Computed values

At the r2SCAN+rVV10 level, a neutral Pd vacancy in ZrPdSn (F-43m) shows a vacancy-induced change in total magnetic moment of 0.00 μB.
According to r2SCAN+D4, Al2Te4O11 (P2_1/c) has a formation enthalpy of -1.77 eV/atom.
At the r2SCAN+rVV10 level, MgCN2(110) surface (I-42d) shows an IP of 5.92 eV.
At the an estimate of Eu²⁺'s light (r2SCAN+U ΔSCF and a learned potential's force constants) level, Sr3Ge2B6O16 (P-1) shows an estimated Stokes shift of the Eu²⁺ emission of 0.53 eV and an estimated Eu(II) PL linewidth at T = 300 K of 307 meV.